Simulation summary

KRbLaYTe2S2 [P2/m] | DFT-LDA (remark: doubtful: the cell and its end members may not have kept one structure) | E_mix (ref. KRbLaYTe4 and KRbLaYS4, both P2/m): 41.00 meV per atom